[PW91] TiCu (space group P4/mmm, no. 123), lattice fixed to that of TiAl: D(E) averaged from about 0.2 eV below to about 0.2 eV above EF = 1.448 states/eV per atom, average Fermi velocity = 3.375 10⁵ m/s
[DFT (PBEsol)] Zn2STe (space group P3m1, no. 156): mean atomic volume = 23.4 Å³ per atom